Calculations on BiCuTe₂ [#156] (temperature: 300) with r2SCAN+rVV10 yield a lattice thermal conductivity along c at 300 K by the Boltzmann equation in r2SCAN of 1.22 W/(m K).

With r2SCAN meta-GGA, we obtain for the (10-14) surface plane of Nb₂O₉Sr₄ [#176] a surface energy of 0.90 J/m².